Simulation summary

Within r2SCAN+rVV10, Pm-3m Fe4N(100) on Pm-3n Nb3Te(100) is found to have a work of separation W_sep of 4.00 J/m^2, a closest atomic contact across the interface of 2.35 angstrom and an interfacial contact potential of 0.74 eV. Within r2SCAN+rVV10, P-3m1 PtSe2(0001) on R-3c Al2O3(0001) (remark: this method failed a lab check: work of separation) is found to have a work of separation W_sep of 0.47 J/m^2. a P6₃mc GaN(112̄0)/Cmcm La₃TaO₇(100) stack was studied in r2SCAN+rVV10, where its work of separation W_sep equals 1.29 J/m^2, its closest atomic contact across the interface equals 1.91 angstrom and its interface dipole (ID) equals 3.18 eV. Pbca HfO2(010) on I4/mmm OsAl2(001) was studied in r2SCAN+rVV10, where its work of separation W_sep equals 2.63 J/m^2, its closest atomic contact across the interface equals 1.76 angstrom and its interface dipole (ID) equals 0.48 eV. a P2₁3 CoSi(100)/P3̄m1 Sb₂Te(0001) stack was studied in r2SCAN+rVV10, where its work of separation W_sep equals 1.20 J/m^2, its closest atomic contact across the interface equals 2.45 angstrom and its interfacial contact potential equals 0.30 eV. P63mc AlN(10-10) on F-43m ZnTe(100) was studied in r2SCAN+rVV10, where its work of separation W_sep equals 0.86 J/m^2, its closest atomic contact across the interface equals 1.97 angstrom and its interface dipole (ID) equals -0.32 eV. Within r2SCAN+rVV10, a F4̄3m InSb(110)/P31c Si₃N₄(101̄0) stack is found to have a work of separation W_sep of 1.39 J/m^2, a closest atomic contact across the interface of 2.08 angstrom and an interface dipole (ID) of -0.16 eV. Within r2SCAN+rVV10, a Fm3̄m CaF₂(111)/F4̄3m BAs(110) stack is found to have a work of separation W_sep of 0.66 J/m^2, a closest atomic contact across the interface of 1.46 angstrom and an interface dipole (ID) of -1.46 eV. a P4/mmm MnIr(112)/F4̄3m InSb(110) stack was studied in r2SCAN+rVV10 (remark: this method failed a lab check: work of separation), where its work of separation W_sep equals 2.49 J/m^2. Within r2SCAN+rVV10, Fm-3m Th(100) on Im-3m Mo(100) is found to have a work of separation W_sep of 4.00 J/m^2, a closest atomic contact across the interface of 2.79 angstrom and an interfacial contact potential of -0.30 eV. Within r2SCAN+rVV10, a P6/mmm TiB₂(101̄1)/F4̄3m GaSb(110) stack (remark: this method failed a lab check: work of separation) is found to have a work of separation W_sep of 1.61 J/m^2. F-43m ZnTe(110) on P21/c HfO2(10-1) was studied in r2SCAN+rVV10, where its work of separation W_sep equals 0.49 J/m^2, its closest atomic contact across the interface equals 1.94 angstrom and its interface dipole (ID) equals 0.12 eV. Within r2SCAN+rVV10, an I4̄2m Cu₂CdSnTe₄(101)/P2₁/c Ba₂TiO₄(010) stack is found to have a work of separation W_sep of 0.63 J/m^2, a closest atomic contact across the interface of 2.02 angstrom and an interface dipole (ID) of 2.22 eV. Within r2SCAN+rVV10, a P4₁2₁2 TeO₂(100)/Fm3̄m YN(100) stack is found to have a work of separation W_sep of 0.93 J/m^2, a closest atomic contact across the interface of 2.03 angstrom and an interface dipole (ID) of 0.80 eV. an I4/m Ti₅Se₄(100)/Pm3̄m ScF₃(110) stack was studied in r2SCAN+rVV10 (remark: this method failed a lab check: work of separation), where its work of separation W_sep equals 0.83 J/m^2. Within r2SCAN+rVV10, P6/mmm TaB2(10-11) on P213 CoSi(110) is found to have a work of separation W_sep of 2.59 J/m^2, a closest atomic contact across the interface of 1.98 angstrom and an interfacial contact potential of -0.57 eV.